CaPd₂As₂ (I4/mmm) by r²SCAN → mass per unit volume 7.07 g/cm3, E_compound − E_competing phases 15 meV/atom, atomization energy per atom 4.00 eV per atom, electronic density of states at the Fermi level N(EF) 0.35 per eV per atom
CaThF6 (P321) by r²SCAN+U → mass per unit volume 6.16 g/cm3
Bi(IO₃)(SO₄) (P2₁/c) by r²SCAN+rVV10 → mass per unit volume 6.08 g/cm3, E_compound − E_competing phases 11 meV/atom, atomization energy per atom 3.83 eV per atom
BaRe3N6 (P-62m) by r²SCAN → mass per unit volume 9.17 g/cm3, E_compound − E_competing phases -73 meV/atom, atomization energy per atom 5.74 eV per atom, electronic density of states at the Fermi level N(EF) 0.12 per eV per atom
CdMn₇O₁₂ (Im3̄) by r²SCAN+U → mass per unit volume 5.68 g/cm3, E_compound − E_competing phases 30 meV/atom, electronic density of states at the Fermi level N(EF) 0.12 per eV per atom
Tb12CuAl3 (Im-3m) by r²SCAN → mass per unit volume 8.02 g/cm3, electronic density of states at the Fermi level N(EF) 1.21 per eV per atom
Ba₆Sn₂NBr (P2₁/c) by r²SCAN → mass per unit volume 4.86 g/cm3, E_compound − E_competing phases 8 meV/atom, atomization energy per atom 3.52 eV per atom
Zn₂GeS₂ (Imm2) by r²SCAN → mass per unit volume 4.38 g/cm3, E_compound − E_competing phases 50 meV/atom, atomization energy per atom 3.28 eV per atom
Ni₂Pd₃ (P4/nmm) by r²SCAN → mass per unit volume 10.89 g/cm3, E_compound − E_competing phases 11 meV/atom, atomization energy per atom 4.33 eV per atom, electronic density of states at the Fermi level N(EF) 0.76 per eV per atom
Sc₄GeS₃ (I4/mmm) by r²SCAN → mass per unit volume 3.90 g/cm3, E_compound − E_competing phases -6 meV/atom, electronic density of states at the Fermi level N(EF) 0.37 per eV per atom
ZnMn₃O₇ (P6₃) by r²SCAN → mass per unit volume 4.96 g/cm3, E_compound − E_competing phases 42 meV/atom, atomization energy per atom 4.74 eV per atom
Ti₅O₄N₃ (C2/m) by r²SCAN → mass per unit volume 4.59 g/cm3, E_compound − E_competing phases 52 meV/atom, atomization energy per atom 6.68 eV per atom, electronic density of states at the Fermi level N(EF) 0.30 per eV per atom